crystal	symmetry	method	DOS within ~0.2 eV of E_F [states/eV per atom]
MoS₂Se₂Ta	Pm	PBE+D3(BJ)	0.536